First-principles data

[r²SCAN+rVV10] cluster of 4 zinc atoms on an octahedrally coordinated (1T) HfS₂ monolayer, lowest heaped or upright form: shortest intracluster Zn–Zn distance = 2.37 Å, d_min(S_surf) = 2.40 Å, total Bader charge of the cluster = 1.25 e, total Hirshfeld spin moment of the cluster = 0.0 Bohr magnetons, adhesion energy from a single-point free-cluster reference at the supported geometry (positive if bound) = 2.40 eV